Crystal & Symmetry & Functional & Result \\
\hline
tetragonal MgIr₂Si₂ (magnesium iridium silicide) & I4/mmm, no. 139 & DFT (r2SCAN) & field gradient Vzz (Mg) -0.72 ×10²¹ V/m²; field gradient's asymmetry (Mg) 0.00; quadrupole coupling size (Mg) 3.47 MHz; highest NQR line (Mg) 1.04 MHz; field gradient Vzz (Si) -1.86 ×10²¹ V/m²; field gradient's asymmetry (Si) 0.00 \\
orthorhombic CaMg₂Au₆ intermetallic & Immm, no. 71 & DFT (r2SCAN) & field gradient Vzz (Ca) -1.37 ×10²¹ V/m²; field gradient's asymmetry (Ca) 0.39; quadrupole coupling size (Ca) 1.35 MHz; highest NQR line (Ca) 0.285 MHz; field gradient Vzz (Mg) 0.58 ×10²¹ V/m²; field gradient's asymmetry (Mg) 0.51 \\
monoclinic Li₄BeH₆ (lithium beryllium hydride) & Cc, no. 9 & DFT (r2SCAN) & field gradient Vzz (Be) 0.095 ×10²¹ V/m²; field gradient's asymmetry (Be) 0.67; quadrupole coupling size (Be) 0.122 MHz; highest NQR line (Be) 0.065 MHz \\
hexagonal MgCuGa intermetallic & P6̄2m, no. 189 & DFT (r2SCAN) & field gradient Vzz (Mg) -0.33 ×10²¹ V/m²; field gradient's asymmetry (Mg) 0.66; quadrupole coupling size (Mg) 1.58 MHz; highest NQR line (Mg) 0.441 MHz; field gradient Vzz (Ga) 5.90 ×10²¹ V/m²; field gradient's asymmetry (Ga) 0.22 \\
tetragonal Y₅Si₂Sb & I4/mcm, no. 140 & DFT (r2SCAN) & field gradient Vzz (Si) 1.89 ×10²¹ V/m²; field gradient's asymmetry (Si) 0.71; field gradient Vzz (Sb) 2.68 ×10²¹ V/m²; field gradient's asymmetry (Sb) 0.00; quadrupole coupling size (Sb) 35.2 MHz; highest NQR line (Sb) 10.6 MHz \\
monoclinic Cu₂ScTe₃ (copper scandium telluride) & C2/m, no. 12 & r2SCAN+rVV10 & field gradient Vzz (Sc) -1.77 ×10²¹ V/m²; field gradient's asymmetry (Sc) 0.21; quadrupole coupling size (Sc) 9.42 MHz; highest NQR line (Sc) 2.01 MHz \\
orthorhombic La₃RuSi₂ (lanthanum ruthenium silicide) & Pnma, no. 62 & DFT (r2SCAN) & field gradient Vzz (Ru) 16.9 ×10²¹ V/m²; field gradient's asymmetry (Ru) 0.42; quadrupole coupling size (Ru) 188 MHz; highest NQR line (Ru) 54.7 MHz \\
tetragonal PdPt₇Bi₂Sb₂ (palladium platinum bismuth antimonide) & I4/mmm, no. 139 & DFT (r2SCAN) & field gradient Vzz (Pd) -5.42 ×10²¹ V/m²; field gradient's asymmetry (Pd) 0.00; quadrupole coupling size (Pd) 86.4 MHz; highest NQR line (Pd) 25.9 MHz; field gradient Vzz (Bi) -13.3 ×10²¹ V/m²; field gradient's asymmetry (Bi) 0.00 \\